MgHgSn2P4 in I-4; r2SCAN; lattice constant a 5.906 Å; lattice constant c 11.54 Å; density 4.835 g/cm³; mean distance to the nearest neighbour 2.529 Å
AlGaIn2Sc8 in Imm2, #44, +4.5% biaxial strain in the (100) plane; OFR2; density of states within about 0.4 eV of the Fermi level 1.123 states/eV per atom
Pt4PdNi5 in P4/mmm; LDA; lowest optical phonon at the zone centre (negative if imaginary) 50.28 cm⁻¹
Al4Ga2N3P3 in P3m1, #156; r2SCAN; lattice constant a 3.502 Å; lattice constant c 17.11 Å; density 3.494 g/cm³; mean distance to the nearest neighbour 2.047 Å
BiMg2O6Sb in R-3, #148; B3PW91; calculated band gap 4.4 eV
NbS5SeSn2 in P3m1, #156; HSE06 (remark: doubtful: it includes the strain energy of another functional's geometry); energy of formation -0.6 eV/atom
B2 NiMn in Pm-3m; PBEsol+DMFT; largest lasting moment of a d shell in the paramagnet 3.539 μB; largest instantaneous moment of a d shell 3.689 μB
Mg2Pb2SSe3 in P3m1, #156; mTASK; calculated band gap 2.6 eV
ZnAuSb in P63mc, +1.5% biaxial strain in the (0001) plane; rMS-RPBEl; density of states within about 0.2 eV of the Fermi level 0.335 states/eV per atom
BaSbAsO6 in P312; MACE-MPA-0 (machine-learned potential); elastic constant C44 36.22 GPa; Poisson's ratio (Hill average) 0.282; longitudinal speed of sound in a polycrystal 5.457 km/s; transverse speed of sound in a polycrystal 3.007 km/s; elastic Debye temperature 402.5 K
stannite-type Cu2SiTe4Zn; WC; calculated band gap 0.2 eV; vs experiment: band gap = 1.47 eV (stannite, 300 K, direct)
Ta4InC2As in P-6m2; WC; calculated band gap 0.0 eV